Simulation summary

5-atom aluminum cluster adsorbed on the α-cristobalite SiO2(101) surface bearing 2.4 trimethylsiloxy and 2.4 OH groups per nm², energetically best arrangement flat on the substrate
functional: r2SCAN+rVV10
remark: the flat form isn't level
min. d(Al–Al), intracluster: 2.49 Å
min. distance to a surface hydrogen atom: 3.21 Å
Hirshfeld net spin population N↑ − N↓ of the cluster: 1.1 μ_B
cluster adhesion energy referenced to the unrelaxed gas-phase cluster in its supported shape (positive means bound): 0.41 eV

Al_6 on F-terminated TiN(111), F filling every site of the next N layer, lowest-energy 3D or upright configuration
functional: r2SCAN+rVV10
remark: an idealized termination
min. d(Al–Al), intracluster: 2.54 Å
min. distance to a surface fluorine atom: 1.94 Å
Hirshfeld net spin population N↑ − N↓ of the cluster: 0.1 μ_B
cluster adhesion energy referenced to the unrelaxed gas-phase cluster in its supported shape (positive means bound): 0.68 eV